DFT results

Sc2InGaO6 (Cm), neutral Ga-on-Sc antisite (site 2 of 2), 30-atom cell by r²SCAN → calculated width of the largest electronic gap close to E_F 3.540 eV, calculated gap between the highest occupied and lowest unoccupied levels 3.540 eV
trigonal tantalum nitride (P-3m1) by PBEsol → electronic density of states near the Fermi level (within about 0.4 eV) 0.259 states/eV per atom
wurtzite aluminum arsenide (P63mc), (10-10) face, 13.9 Å thick film by LAK → calculated smallest direct gap 2.333 eV; vs measured: bulk AlAs (F-43m): smallest direct gap 3.0 eV (300 K)
monoclinic VSnS4 (P2/m) by LDA → electronic density of states near the Fermi level (within about 0.2 eV) 0.472 states/eV per atom, spin polarisation near the Fermi level 39.26 %, max. atomic spin moment m_s 0.626 Bohr magnetons